- PdPu2Zn3 in R-3m, no. 166: PBEsol (remark: not the ground state) magnetic moment 1.87 μB/atom
- BaReF6 in R-3m, (11-20) surface, 7.5 Å film: r2SCAN magnetic moment 0.38 μB/atom
- Br4Cl2ReTl2 in C2/m, no. 12, (001) face, 5.9 Å film: HSEsol (remark: not the ground state) magnetic moment 0.33 μB/atom
- AlFe2Zn in I-4m2, no. 119: vdW-DF2 magnetic moment 1.11 μB/atom
- Br6CrLiRb2 in P-3m1, no. 164, (10-10) face, 18.9 Å film: PBEsol magnetic moment 0.30 μB/atom
- Mn4GaGe in Cmcm: HSE06 magnetic moment 2.65 μB/atom
- Co7CuAg2 in Amm2: optPBE-vdW magnetic moment 1.14 μB/atom
- Ag5Au3Ti6 in Amm2, no. 38: PBEsol magnetic moment 0.06 μB/atom
- CrIr5RhPd in P4/mmm: r2SCAN (remark: doubtful) magnetic moment 0.03 μB/atom
- AgBaCrTe3 in P2_1/m, no. 11, (001) face, 9.5 Å film: r2SCAN magnetic moment 0.50 μB/atom
- Cl6IrLi2 in R-3, no. 148, ultrathin sheet, 1 layer: PBEsol+SOC magnetic moment 0.03 μB/atom
- Cl2CoO8 in R-3, no. 148: mBEEF magnetic moment 0.27 μB/atom
- Fe2GeMnN in I4/mcm, no. 140: HSE06 (remark: not the ground state) magnetic moment 1.59 μB/atom
- MnRuIrGe in F-43m, (110) surface, 8.5 Å film: HSE06 magnetic moment 0.97 μB/atom
- MnNi2Zn in I4/mmm, no. 139, (100) face, 7.5 Å film: r2SCAN magnetic moment 1.15 μB/atom
- AlCoNiRu, (100) slab, about 7 Å thick, with Pt for the outermost Al: HSE12s magnetic moment 1.25 μB/atom
- Fe2MnNi3 in P4/mmm, no. 123: LDA magnetic moment 1.23 μB/atom
- MnRh6W in P4/mmm, no. 123: r2SCAN magnetic moment 0.47 μB/atom
- Mn3Pd7 in C2/m, no. 12, (100) face, 6.8 Å film: r2SCAN (remark: not the ground state) magnetic moment 1.50 μB/atom
- Co2Pt2Cu3 in C2/m, (001) surface, 11.9 Å film: PBEsol magnetic moment 0.57 μB/atom
- alpha-PbCl2-type F2Mn, (001) face, 10.3 Å film: N12 (remark: not the ground state) magnetic moment 1.67 μB/atom
- CoIrSc2 in Fm-3m, no. 225, (110) face, 8.9 Å film: PBEsol magnetic moment 0.00 μB/atom
- Co8GaIn5Ru2 in I4/mmm, no. 139: PBEsol magnetic moment 0.49 μB/atom
- NiPd3Zn2 in Cmmm, no. 65, (010) face, 12.7 Å film: HISS magnetic moment 0.18 μB/atom
- KFeCl3 in C2/m: r2SCAN magnetic moment 0.80 μB/atom
- Fe5Ge in P-3m1, no. 164, (11-20) face, 8.0 Å film: r2SCAN magnetic moment 2.26 μB/atom
- AgCuF8Ti in P3m1, no. 156: r2SCAN magnetic moment 0.09 μB/atom
- Br2Cl4Rb2V in I4/mmm, no. 139, (101) face, 11.5 Å film: HSE06 magnetic moment 0.11 μB/atom
- AgCo3Ni2 in P-6m2, no. 187, (11-20) face, 6.4 Å film: r2SCAN magnetic moment 1.20 μB/atom
- FeINaO6 in P312, no. 149: HSE06 magnetic moment 0.22 μB/atom
- RhPtNi2 in P4mm, (110) surface, 3.8 Å film: PBEsol+SOC magnetic moment 0.54 μB/atom
- Ni3Pt4Sn in I4/mmm, no. 139, (100) face, 7.8 Å film: r2SCAN (remark: doubtful: the cell isn't fully relaxed) magnetic moment 0.41 μB/atom